Crystal; Symmetry; Case; Functional; Remark; Result; measured
ordered Ge0.5Si2.5N4; Pm, No. 6; -; rSCAN; -; calculated bandgap 4.67 eV; -
Na5MnO4; Pmn2_1, No. 31; ferromagnetic; TPSS; -; highest spin moment of any atom 3.037 Bohr magnetons; -
Ru2Co3Si10; R-3m, No. 166; -; DFT-PBE; -; formation energy -0.32 eV atom⁻¹; -
ordered In0.5Sc0.25Al0.25N; Pm, No. 6; (100) plane strained biaxially by +3%; HSEsol; -; calculated bandgap 1.96 eV; -
W2MoO9; Cmmm, No. 65; -; SCAN; -; calculated bandgap 0.51 eV; -
NaF2; -; sheet; MS2; doubtful: it includes the strain energy of another functional's geometry; formation energy -1.49 eV atom⁻¹; -
WSSe; -; sheet, +0.75% biaxial strain in its plane; CHGNet 0.3.0 (machine-learned potential); -; lowest q = 0 optical phonon frequency ν_opt (minus sign if imaginary) 161.8 cm-1; -
Ba4Cu2P3Cl3; C2/m, No. 12; -; DFT-PBEsol; -; formation energy -1.22 eV atom⁻¹; -
Ni4MnCu3; I4/mmm, No. 139; -; DFT (LDA); -; "mean density of states in a window of roughly ±0.2 eV centred on E_F 0.973 states/eV per atom; DOS spin polarization near E_F -14.46 %; highest spin moment of any atom 3.242 Bohr magnetons"; -
CuInSSe; I2_12_12_1, No. 24; (001) plane strained biaxially by -1.5%; DFT (LDA); -; volume 21.5 Å^3/atom; -
CsHgSe; Cmcm, No. 63; -; DFT-r2SCAN; -; volume 38.2 Å^3/atom; -
TiPtSSe3; P3m1, No. 156; -; r²SCAN+rVV10; -; mean density of states in a window of roughly ±0.2 eV centred on E_F 0.262 states/eV per atom; -
cubic BaZrO3; Pm-3m; started as Pm-3m; DFT-PBE; -; "lowest q = 0 optical phonon frequency ν_opt (minus sign if imaginary) 98.21 cm-1; average electronic part of the relative permittivity 4.877; static refractive index n(0) averaged over directions 2.208; double refraction (n_e − n_o) 0.000"; electronic permittivity = 4
ScNbMo2Fe2; Imm2, No. 44; ε_[010] = +1%, uniaxial; SevenNet-l3i5 (machine-learned potential); -; "strain energy 0.505 meV atom⁻¹; uniaxial stress (tension positive) 1.071 GPa"; -
Sr2Hf2SiCl5; Immm; +1% biaxial strain in the (010) plane, other dimensions held; DFT-PBE; doubtful; mean density of states in a window of roughly ±0.2 eV centred on E_F 0.263 states/eV per atom; -
Zr2CN; P4/mmm, No. 123; ε_[001] = +3%, uniaxial; DFT-PBEsol; -; lowest q = 0 optical phonon frequency ν_opt (minus sign if imaginary) 206.5 cm-1; -